Computed values

Calculations on Hf1 Mo1 Se6 Ta1 (space group P3, No. 143) with r2SCAN+rVV10 yield a ΔEf of -1.0 eV/atom.
Calculations on Cu2 O5 Zr1 (space group P-1, No. 2) with r2SCAN meta-GGA yield a ΔEf of -1.6 eV/atom.
With r2SCAN meta-GGA, we obtain for Co3B2 (space group P21/c) a ΔEf of -0.2 eV/atom.
With r2SCAN meta-GGA, we obtain for Co1 N5 Ti2 Y2 (space group C2/c, No. 15) a ΔEf of -1.6 eV/atom.
Calculations on F1 Mn1 Mo1 Na1 O4 (space group C2/c, No. 15) with r2SCAN meta-GGA yield a ΔEf of -2.3 eV/atom.
Calculations on Co2 Fe6 O20 P3 V1 (space group C2, No. 5) with r2SCAN+U yield a ΔEf of -2.0 eV/atom.
Calculations on keatite (silica) (space group P43212, No. 96) with PBE0 yield a ΔEf of -2.9 eV/atom. As measured, SiO2 (amorphous) has a formation enthalpy of -903.49 kJ/mol (298.15 K).
With r2SCAN+U, we obtain for Mg7 Ni1 O8 (space group P4/mmm, No. 123) a ΔEf of -2.8 eV/atom.